ε-hafnium dihydride (I4/mmm) / PBEsol with spin–orbit coupling / electron-phonon coupling strength 0.19 / partial λ of the lowest three phonon branches relative to λ_tot 82 % / superconducting transition temperature 0.00 K / anisotropic superconducting transition temperature 0.00 K / electronic heat capacity coefficient renormalised by electron-phonon coupling 1.2 mJ/(K² mol of formula units) / total DOS at the Fermi level (both spins) 0.14 per eV per atom
cesium monofluorophosphate (Pnma) / r2SCAN / Fröhlich coupling constant α for electrons 4.22 / electron-polaron binding energy E_b 125 meV / electron polaron mass 1.3 m_0 / Fröhlich coupling constant α for holes 18.4 / ⟨ħω_LO⟩ 28 meV
Sr₃EuCl₈ (I4/mmm), 300 K / r²SCAN+rVV10 / median MFP of heat-carrying phonons 12 nm / median phonon group velocity (heat-carrying modes) 2.5 km/s / median relaxation time of heat-carrying phonons 5.8 ps
AgCd₂GaO₄ (I4̄2m) / r2SCAN / distance between the nearest gallium and oxygen atoms 1.85 Å / distance between the nearest cadmium and oxygen atoms 2.19 Å / distance between the nearest silver and oxygen atoms 2.38 Å
SrMg₂MoN₄ (Pmn2₁), 600 K / r2SCAN / third- to second-order force ratio F_3/F_2 in percent at classical thermal displacements 21 / percentage contribution of four-phonon processes to the scattering of heat-carrying phonons 7 / percentage contribution of tunneling to thermal conductivity 10
CdMn2O4 (I41/amd), at 600 K / r²SCAN+U / phonon frequency below which 50% of the heat is carried 70 1/cm / phonon frequency below which 90% of the heat is carried 335 1/cm
C₈H₁₀O₈P₂U (P2₁/c) / r²SCAN+rVV10 / square root of the a-axis mean-square displacement of O at 298 K 0.145 Å / r.m.s. amplitude of vibration of oxygen parallel to the b axis at 298 K 0.150 Å / rms thermal displacement of O atoms parallel to c at 298 K 0.157 Å
Ba2Sc2O5 (Ima2), at 600 K / r2SCAN / lattice thermal conductivity κ_L in the a direction 1.6 W m-1 K-1 / lattice thermal conductivity along [010] 1.7 W m-1 K-1 / LTC along the c-axis 2.2 W m-1 K-1